DFT results

Crystal	Space group	Theory	Remark	Result
Sc3FeAl3Ge2	P-62m, #189	r2SCAN	The state that began with all its spins parallel has lost its moments, and lies 52 meV per spin above this order in r2SCAN, which is far less than parallel spins do in the model. So its spins don't follow the model, and none of these values can be relied on	mean spins by Hirshfeld partitioning (Fe) 1.49 μB
ScCoNiZn	F-43m, #216	r2SCAN	-	mean spins by Hirshfeld partitioning (Co) 1.18 μB
ScHfFeIr	F-43m, #216	r2SCAN	-	mean spins by Hirshfeld partitioning (Fe) 1.21 μB
CrRhO4	Cmmm, #65	r2SCAN	-	mean spins by Hirshfeld partitioning (Cr) 2.08 μB
V2RhPt9	P4/mmm, #123	r2SCAN	-	mean spins by Hirshfeld partitioning (V) 1.52 μB
Nb3MoMn2	P4/mmm, #123	r2SCAN	-	mean spins by Hirshfeld partitioning (Mn) 2.36 μB
Y2CoSb	P2_1/m, #11	r2SCAN	-	mean spins by Hirshfeld partitioning (Co) 1.43 μB
Ti3Fe2Ga	P4/mmm, #123	r2SCAN	-	mean spins by Hirshfeld partitioning (Fe) 1.58 μB
Fe2VGa	P4/mmm, #123	r2SCAN	-	mean spins by Hirshfeld partitioning (Fe) 2.11 μB
ZrTiMn	Imma	r2SCAN	-	mean spins by Hirshfeld partitioning (Mn) 3.07 μB
CrNiIr2	I4/mmm	r2SCAN	-	mean spins by Hirshfeld partitioning (Cr) 2.07 μB
ScTaFe2	P4/mmm	r2SCAN	The state that began with all its spins parallel has lost its moments, and lies 21 meV per spin above this order in r2SCAN, which is far less than parallel spins do in the model. So its spins don't follow the model, and none of these values can be relied on	mean spins by Hirshfeld partitioning (Fe) 0.99 μB
La12Co6In	Im-3, #204	r2SCAN	-	mean spins by Hirshfeld partitioning (Co) 0.83 μB
Ta6MnFe	I4/mmm, #139	r2SCAN	-	mean spins by Hirshfeld partitioning (Mn) 0.44 μB; mean spins by Hirshfeld partitioning (Fe) 1.56 μB
Sc4CoRhCu2	R-3m, #166	r2SCAN	-	mean spins by Hirshfeld partitioning (Co) 1.26 μB
Sc12Co6Sb	Im-3, #204	r2SCAN	-	mean spins by Hirshfeld partitioning (Co) 0.62 μB